At the DD-PBE0 on HSE06 geometries level, a Nb–F defect pair (Nb_{Zr}–F_{i}) in monoclinic ZrO2 [No. 14] (charge -1, spin 1/2, about C1 symmetry, nucleus: Nb with 7 O at 1.97 to 2.39 Å, part of the defect and with the most spin) (remark: transition-metal guests' couplings missed their lab check; the orbital term is left out, and may be large) shows an axial ⁹³Nb hyperfine coupling b (A∥ = a + 2b) of -98.1 MHz.